La₄W₆O₂₃F (P1̄); DFT-HSE06; enthalpy of formation -2.7 eV/atom
Mg2TiO4 (Imma); DFT-HSE06; enthalpy of formation -3.0 eV/atom; vs measured: Mg2TiO4 (Fd-3m): formation enthalpy -2165 kJ/mol (298 K)
Ga₂₄NbB₇N₃₂ (P1); DFT-r2SCAN; enthalpy of formation -0.6 eV/atom
Zn₃Ge₅Te₉ (P3m1); r²SCAN+rVV10; enthalpy of formation -0.2 eV/atom
KNbN₂ (C2/c); r²SCAN+rVV10; enthalpy of formation -0.9 eV/atom
Mo₈Tc₁₆AlSi₇ (Fm3̄m), ISPIN = 1; DFT-r2SCAN; enthalpy of formation -0.3 eV/atom
Sc3Zr2N4 (R-3m); DFT-r2SCAN; enthalpy of formation -1.9 eV/atom
CuTcO₄ (Pna2₁); r²SCAN+U+rVV10; enthalpy of formation -1.3 eV/atom
K₂Li₃MnO₄ (I4₁/acd); r²SCANh; enthalpy of formation -1.9 eV/atom
Ti6IrPt6Ge2As5 (P1); DFT-r2SCAN; enthalpy of formation -0.9 eV/atom
germanium diselenide (I2₁2₁2₁); r²SCAN+rVV10; enthalpy of formation -0.3 eV/atom; vs measured: GeSe2 (phase not stated): formation enthalpy -93.2 kJ/mol (single crystal, 298.15 K, mean of two discrepant calorimetric methods, uncertainty 12 kJ/mol, fluorine combustion)
ordered In₀.₅Ga₀.₅S (R3m); r²SCAN+rVV10; enthalpy of formation -0.7 eV/atom
Ga₂(CN₂)₃ (R3̄c); DFT-r2SCAN; enthalpy of formation -0.1 eV/atom
W4Ni5Pt3 (P2); DFT-r2SCAN; enthalpy of formation -0.2 eV/atom
LiGeSi₃As₄ (Cm); r²SCAN+rVV10; enthalpy of formation -0.2 eV/atom
CuTaO₃ (R3̄c); DFT-r2SCAN; enthalpy of formation -2.2 eV/atom
Zr3Ti3Mo4Te3Se7S10 (P1); r²SCAN+rVV10; enthalpy of formation -1.2 eV/atom
LiZr₂Zn₃ (P4₃32); DFT-r2SCAN; enthalpy of formation -0.3 eV/atom
KTiIO6 (P312); r²SCAN+rVV10; enthalpy of formation -1.7 eV/atom
Ba₂CaB₂N₄ (R3̄m); DFT-HSE06; enthalpy of formation -1.1 eV/atom
Ti₄SiSb₂ (I4/mcm); DFT-r2SCAN; enthalpy of formation -0.7 eV/atom
CuScTi₁₁O₂₄ (P1̄); r²SCAN+U; enthalpy of formation -3.2 eV/atom
CuMg₂AlSe₄ (I4̄2m); DFT-PBEsol; enthalpy of formation -0.9 eV/atom
MgPtSi (P6̄2m); DFT-r2SCAN; enthalpy of formation -0.7 eV/atom